Relaxed structures from a DFT study of the aqueous cleavage of the Si-N bond of Si(OH)3-NHSi(OH)3 (a cluster model of silicon nitride) by HO2⁻ (keeping its O-O bond); 3 further explicit waters

They can include metastable forms and fragments. Learned potentials proposed many of the starting structures.

The reactants' complex (14 H, 1 N, 11 O and 2 Si atoms, charge -1, singlet), relaxed in B3LYP-D4 in a continuum of water:
28
pbc="F F F"
O -1.59 -0.254 0.489
Si -0.855 -1.604 0.919
O -1.591 -2.455 2.143
O -0.88 -2.76 -0.273
N 0.78 -1.268 1.4
Si 1.823 0.024 1.012
O 1.547 1.433 1.806
O 3.332 -0.475 1.441
O 1.73 0.398 -0.592
O -1.098 1.928 1.657
O -1.498 2.956 0.723
O 0.039 2.438 -1.425
O 0.494 -1.338 -2.289
O -1.625 0.323 -2.046
H -1.353 1.031 1.184
H -1.719 -1.984 2.978
H -0.386 -2.489 -1.074
H 1.212 -1.996 1.971
H 0.607 1.751 1.772
H 4.04 0.184 1.492
H 1.414 -0.291 -1.229
H -0.876 2.82 -0.049
H -0.618 1.818 -1.816
H 0.739 1.826 -1.103
H -0.293 -0.755 -2.439
H 0.836 -1.571 -3.165
H -2.51 0.224 -2.427
H -1.699 0.085 -1.061

The products' complex (14 H, 1 N, 11 O and 2 Si atoms, charge -1, singlet), relaxed in B3LYP-D4 in a continuum of water:
28
pbc="F F F"
O 1.194 -2.56 -1.1
Si 0.843 -1.402 -2.198
O 1.868 -1.43 -3.49
O 1.041 0.1 -1.609
N -0.798 -1.691 -2.677
Si -1.362 0.138 1.271
O -1.492 -0.772 2.648
O -2.249 1.489 1.516
O 0.137 0.38 0.805
O -2.261 -0.814 0.199
O -2.396 -0.138 -1.084
O 1.824 -1.599 1.328
O -0.898 3.752 2.164
O 1.427 2.624 1.323
H 1.502 -2.268 -0.198
H 1.822 -2.188 -4.091
H 0.651 0.264 -0.689
H -1.134 -2.649 -2.561
H -0.866 -1.505 2.75
H -1.777 2.322 1.778
H 0.961 1.762 1.104
H -1.818 -0.72 -1.677
H 1.23 -0.8 1.212
H 2.724 -1.245 1.397
H 0.008 3.449 1.895
H -0.844 3.898 3.121
H 1.731 2.972 0.471
H -1.066 -1.368 -3.609

An intermediate (14 H, 1 N, 11 O and 2 Si atoms, charge -1, singlet), relaxed in B3LYP-D4 in a continuum of water:
28
pbc="F F F"
O 1.529 -2.661 -0.9
Si 1.386 -1.047 -0.571
O 1.502 -0.778 1.06
O 2.696 -0.331 -1.247
N -0.147 -0.632 -1.18
Si -1.138 0.787 -0.994
O -2.483 0.038 -1.783
O -1.994 1.027 0.45
O -1.065 2.046 -2.118
O 0.36 1.692 -0.183
O 0.435 1.688 1.264
O -2.735 -1.327 1.584
O 2.72 2.391 -1.121
O -0.298 -2.166 2.474
H 2.376 -3.086 -0.702
H 0.851 -1.288 1.62
H 2.794 0.652 -1.202
H -0.596 -1.372 -1.718
H -3.237 0.63 -1.906
H -1.409 1.395 1.141
H -0.442 2.743 -1.87
H 0.897 0.826 1.425
H -3.065 -1.905 0.88
H -2.523 -0.469 1.132
H 1.807 2.259 -0.737
H 3.256 2.749 -0.398
H -1.2 -1.878 2.173
H -0.278 -1.984 3.426

An intermediate (14 H, 1 N, 11 O and 2 Si atoms, charge -1, singlet), relaxed in B3LYP-D4 in a continuum of water:
28
pbc="F F F"
O 0.192 1.983 -1.963
Si 0.723 0.509 -2.475
O -0.317 -0.676 -2.553
O 1.521 0.866 -3.873
N 1.929 0.053 -1.201
Si 1.126 -0.548 0.539
O 2.693 -0.67 1.103
O 0.411 -1.827 -0.244
O 0.4 0.959 0.592
O 0.715 -0.429 3.219
O 0.355 -1.181 2.029
O -2.61 -0.448 -1.205
O -2.428 -1.066 1.503
O -1.452 1.189 2.661
H 0.073 1.963 -0.988
H 0.11 -1.595 -1.164
H 1.641 0.145 -4.509
H 2.528 -0.713 -1.528
H 2.756 -0.942 2.03
H -2.063 0.497 2.304
H -0.257 1.125 1.302
H -1.755 -0.505 -1.726
H -2.89 0.475 -1.29
H -2.472 -0.865 0.536
H -1.995 1.933 2.96
H -1.483 -1.278 1.67
H -0.025 0.219 3.28
H 2.574 0.827 -1.011
